{"formula": "monoclinic HfO₂", "case": "interstitial N atom adjacent to an interstitial N atom (Nᵢ–Nᵢ), charge +1, spin 1/2, about C1 symmetry, nucleus: Hf with 7 O at 2.04 to 2.52 Å and 2 N at 2.12 to 2.64 Å, 2.12 Å from the atom with the most spin", "xc": "HSE06", "remark": "this charge is never the stable one; the isotropic part lacks core polarization", "¹⁷⁷Hf isotropic hyperfine parameter a_iso [MHz]": 40.7, "¹⁷⁷Hf anisotropic hyperfine parameter b (A∥ = a + 2b) [MHz]": 3.55}